HSE06 on r2SCAN geometries predicts that SiGe (F-43m) with P on 1.56% of the Ge sites (3.7×10²⁰ cm⁻³) (ordered alloy, periodic array of neutral dopants, at the undoped r2SCAN lattice, no spin-orbit coupling) (remark: not checked against measurements) has a band velocity at the Fermi surface normalized to the undoped band's (corrected for the dopant array's band folding) of 0.98, a Bloch spectral weight of the unfolded band at the Fermi level EF of 91 %, a site-projected band weight on P (Fermi surface) of 3.9 % and a contribution of the replaced host atom to the band at the Fermi surface before doping of 0.8 %.

LAK on r2SCAN geometries gives R3m InGaZnO4 with 11.1% of the In atoms replaced by Ge (1.4×10²¹ cm⁻³) (crystal with Ga and Zn in separate layers, periodic array of neutral dopants, at the undoped r2SCAN lattice, no spin-orbit coupling) (remark: not checked against measurements) a band velocity at the Fermi surface normalized to the undoped band's (corrected for the dopant array's band folding) of 0.99, a Bloch spectral weight of the unfolded band at the Fermi level EF of 96 %, a site-projected band weight on Ge (Fermi surface) of 3.9 % and a contribution of the replaced host atom to the band at the Fermi surface before doping of 2.9 %.

DFT (r2SCAN) gives GaN (P63mc) at a doping level of 1.2×10²¹ cm⁻³ (2.78% substitution of Ga by Zn) (periodic array of neutral dopants, at the undoped r2SCAN lattice, no spin-orbit coupling) (remark: not checked against measurements; the mass is rough, as the band is strongly mixed) a band velocity at the Fermi surface normalized to the undoped band's (corrected for the dopant array's band folding) of 0.94.

LAK on r2SCAN+rVV10 geometries predicts that 2H-WSe2 (P63/mmc) with Re on 4.17% of the W sites (6.7×10²⁰ cm⁻³) (bulk layered crystal, periodic array of neutral dopants, at the undoped r2SCAN+rVV10 lattice, site symmetry mm2, no spin-orbit coupling) (remark: not checked against measurements; another form is close in energy, and other methods may prefer it) has a folding-corrected conduction band slope dE/dk relative to the undoped band's, at the energy one electron per dopant would fill up to of 0.92, a retained spectral weight (unfolded conduction band, at the level for 1 electron/dopant) of 82 %, a projection of the conduction band onto Re atoms at the Fermi energy for one electron per dopant atom of 11 % and a percentage contribution of the replaced atom to the undoped conduction band, at the level it would fill to if each dopant gave one electron of 3.2 %.

TASK on r2SCAN geometries gives GaAs (F-43m) with Be replacing 1.56% of the Ga atoms (3.4×10²⁰ cm⁻³) (periodic array of neutral dopants, at the undoped r2SCAN lattice, no spin-orbit coupling) (remark: not checked against measurements) a band velocity at the Fermi surface normalized to the undoped band's (corrected for the dopant array's band folding) of 0.99, a Bloch spectral weight of the unfolded band at the Fermi level EF of 99 %, a site-projected band weight on Be (Fermi surface) of 0.3 % and a contribution of the replaced host atom to the band at the Fermi surface before doping of 0.4 %.

LAK on r2SCAN geometries gives Ge (Fd-3m) doped with 1.56 at.% substitutional Sn (6.8×10²⁰ cm⁻³) (periodic array of neutral dopants, at the undoped r2SCAN lattice, no spin-orbit coupling, conduction band edge taken at L) (remark: not checked against measurements) a folding-corrected conduction band slope dE/dk relative to the undoped band's, at the energy one electron per dopant would fill up to of 1, a retained spectral weight (unfolded conduction band, at the level for 1 electron/dopant) of 97 %, a projection of the conduction band onto Sn atoms at the Fermi energy for one electron per dopant atom of 0.8 % and a percentage contribution of the replaced atom to the undoped conduction band, at the level it would fill to if each dopant gave one electron of 1.6 %.

HSE06 on r2SCAN geometries gives ZnO (P63mc) with In on 2.78% of the Zn sites (1.2×10²¹ cm⁻³) (periodic array of neutral dopants, at the undoped r2SCAN lattice, no spin-orbit coupling) (remark: not checked against measurements) a band velocity at the Fermi surface normalized to the undoped band's (corrected for the dopant array's band folding) of 1.01, a Bloch spectral weight of the unfolded band at the Fermi level EF of 91 %, a site-projected band weight on In (Fermi surface) of 8.4 % and a contribution of the replaced host atom to the band at the Fermi surface before doping of 1.3 %.

HSE06 on r2SCAN geometries predicts that SiGe (F-43m) with B replacing 3.7% of the Ge atoms (8.7×10²⁰ cm⁻³) (ordered alloy, periodic array of neutral dopants, at the undoped r2SCAN lattice, no spin-orbit coupling) (remark: not checked against measurements) has a band velocity at the Fermi surface normalized to the undoped band's (corrected for the dopant array's band folding) of 1, a Bloch spectral weight of the unfolded band at the Fermi level EF of 99 %, a site-projected band weight on B (Fermi surface) of 1.7 % and a contribution of the replaced host atom to the band at the Fermi surface before doping of 2.2 %.

HSE06 on r2SCAN geometries predicts that InAs (F-43m) with Si on 3.12% of the In sites (5.6×10²⁰ cm⁻³) (periodic array of neutral dopants, at the undoped r2SCAN+rVV10 lattice, no spin-orbit coupling) (remark: not checked against measurements) has a band velocity at the Fermi surface normalized to the undoped band's (corrected for the dopant array's band folding) of 0.97, a Bloch spectral weight of the unfolded band at the Fermi level EF of 81 %, a site-projected band weight on Si (Fermi surface) of 2.8 % and a contribution of the replaced host atom to the band at the Fermi surface before doping of 1.9 %.

DFT (r2SCAN) gives In2O3 (Ia-3) with Ti on 3.12% of the In sites (9.5×10²⁰ cm⁻³) (periodic array of neutral dopants, site beside 6 O, at the undoped r2SCAN lattice, site symmetry 2, no spin-orbit coupling) (remark: not checked against measurements; another form is close in energy, and other methods may prefer it) a band velocity at the Fermi surface normalized to the undoped band's (corrected for the dopant array's band folding) of 0.96, a Bloch spectral weight of the unfolded band at the Fermi level EF of 96 %, a site-projected band weight on Ti (Fermi surface) of 1.0 % and a contribution of the replaced host atom to the band at the Fermi surface before doping of 1.7 %.

LAK on r2SCAN geometries predicts that SiGe (F-43m) with Al replacing 1.56% of the Ge atoms (3.7×10²⁰ cm⁻³) (ordered alloy, periodic array of neutral dopants, at the undoped r2SCAN lattice, no spin-orbit coupling) (remark: not checked against measurements) has a band velocity at the Fermi surface normalized to the undoped band's (corrected for the dopant array's band folding) of 0.97, a Bloch spectral weight of the unfolded band at the Fermi level EF of 94 %, a site-projected band weight on Al (Fermi surface) of 1.8 % and a contribution of the replaced host atom to the band at the Fermi surface before doping of 0.9 %.

LAK on r2SCAN geometries predicts that GaN (P63mc) at a doping level of 2.7×10²¹ cm⁻³ (6.25% substitution of N by O) (periodic array of neutral dopants, at the undoped r2SCAN lattice, no spin-orbit coupling) (remark: not checked against measurements) has a band velocity at the Fermi surface normalized to the undoped band's (corrected for the dopant array's band folding) of 1.04, a Bloch spectral weight of the unfolded band at the Fermi level EF of 81 %, a site-projected band weight on O (Fermi surface) of 8.8 % and a contribution of the replaced host atom to the band at the Fermi surface before doping of 4.0 %.

LAK on r2SCAN geometries predicts that heavily arsenic-doped 3C-SiC (F-43m, doping concentration 1.5×10²¹ cm⁻³, 3.12% Si-site substitution) (periodic array of neutral dopants, at the undoped r2SCAN lattice, no spin-orbit coupling) (remark: not checked against measurements) has a band velocity at the Fermi surface normalized to the undoped band's (corrected for the dopant array's band folding) of 0.99, a Bloch spectral weight of the unfolded band at the Fermi level EF of 99 %, a site-projected band weight on As (Fermi surface) of 4.7 % and a contribution of the replaced host atom to the band at the Fermi surface before doping of 2.3 %.

DFT (r2SCAN) predicts that InGaZnO4 (R3m) with Sc on 25% of the Zn sites (3.1×10²¹ cm⁻³) (crystal with Ga and Zn in separate layers, periodic array of neutral dopants, at the undoped r2SCAN lattice, no spin-orbit coupling) (remark: not checked against measurements) has a band velocity at the Fermi surface normalized to the undoped band's (corrected for the dopant array's band folding) of 1, a Bloch spectral weight of the unfolded band at the Fermi level EF of 97 %, a site-projected band weight on Sc (Fermi surface) of 1.3 % and a contribution of the replaced host atom to the band at the Fermi surface before doping of 1.9 %.

TASK on r2SCAN geometries predicts that InP (F-43m) with Mg replacing 1.56% of the In atoms (3.1×10²⁰ cm⁻³) (periodic array of neutral dopants, at the undoped r2SCAN+rVV10 lattice, no spin-orbit coupling) (remark: not checked against measurements) has a band velocity at the Fermi surface normalized to the undoped band's (corrected for the dopant array's band folding) of 0.97, a Bloch spectral weight of the unfolded band at the Fermi level EF of 98 %, a site-projected band weight on Mg (Fermi surface) of 0.2 % and a contribution of the replaced host atom to the band at the Fermi surface before doping of 0.4 %.

DFT (r2SCAN) predicts that β-Ga2O3 (C2/m) with Tl on 8.33% of the Ga sites (3.2×10²¹ cm⁻³) (periodic array of neutral dopants, site beside 6 O, at the undoped r2SCAN lattice, site symmetry m, no spin-orbit coupling) (remark: not checked against measurements) has a folding-corrected conduction band slope dE/dk relative to the undoped band's, at the energy one electron per dopant would fill up to of 0.81, a retained spectral weight (unfolded conduction band, at the level for 1 electron/dopant) of 59 %, a projection of the conduction band onto Tl atoms at the Fermi energy for one electron per dopant atom of 32 % and a percentage contribution of the replaced atom to the undoped conduction band, at the level it would fill to if each dopant gave one electron of 4.0 %.